- cubic TiN (100)/cubic ScNiSb (100) interface: r2SCAN+rVV10 shortest nearest-neighbour distance across the interface 1.82 Å, interface dipole -0.781 eV
- tetragonal ZrS (001)/monoclinic Y₂MoO₆ (100) interface: r2SCAN+rVV10 shortest nearest-neighbour distance across the interface 2.10 Å, interface dipole -0.600 eV
- Im-3m Cr(100) on Pnnm In4Se3(010): r2SCAN+rVV10 shortest nearest-neighbour distance across the interface 2.48 Å, interface dipole -0.864 eV
- tetragonal AgLaOS (001)/cubic MgAl₂O₄ (100) interface: r2SCAN+rVV10 shortest nearest-neighbour distance across the interface 2.11 Å
- face-centered cubic Rh (110)/bixbyite Dy₂O₃ (110) interface: r2SCAN+rVV10 shortest nearest-neighbour distance across the interface 2.03 Å, interface dipole 1.90 eV
- CuAu-I-type MnPt (101)/high-temperature BaSiO₃ (001) interface: r2SCAN+rVV10 shortest nearest-neighbour distance across the interface 2.22 Å, interface dipole 3.73 eV
- face-centered cubic Pt (100)/orthorhombic perovskite YScO₃ (001) interface, lattice match 4: r2SCAN+rVV10 shortest nearest-neighbour distance across the interface 2.06 Å, interface dipole 1.61 eV
- Pnma BaCO3(100) on Fd-3m Si(111), fit 2: r2SCAN+rVV10 shortest nearest-neighbour distance across the interface 1.78 Å
- I41/amd HfSiO4(100) on P-6c2 BaTiSi3O9(0001): r2SCAN+rVV10 shortest nearest-neighbour distance across the interface 1.66 Å, interface dipole -0.410 eV
- Fm-3m GeTe(110) on Fd-3m Ge(100), fit 4: r2SCAN+rVV10 shortest nearest-neighbour distance across the interface 2.52 Å, interface dipole -0.0707 eV
- trigonal IrGe₄ (10-11)/orthorhombic Ba₃P₄ (100) interface: r2SCAN+rVV10 shortest nearest-neighbour distance across the interface 2.51 Å
- Pm-3m YB6(111) on C2/c CaGa4O7(110): r2SCAN+rVV10 shortest nearest-neighbour distance across the interface 1.49 Å, interface dipole 0.283 eV
- Fm-3m HoAs(100) on Fm-3m BaO(100), fit 2: r2SCAN+rVV10 shortest nearest-neighbour distance across the interface 2.08 Å, interface dipole 2.10 eV
- cubic Ir (100)/kesterite-type Cu₂ZnGeTe₄ (001) interface: r2SCAN+rVV10 shortest nearest-neighbour distance across the interface 2.43 Å, interface dipole 0.483 eV
- TiSi₂ (010) (Cmcm)/monoclinic As₂Te₃ (201) interface: r2SCAN+rVV10 shortest nearest-neighbour distance across the interface 2.59 Å, interface dipole -1.05 eV
- rhombohedral LiRhO₂ (10-14)/cubic InP (100) interface: r2SCAN+rVV10 shortest nearest-neighbour distance across the interface 1.66 Å, interface dipole -1.96 eV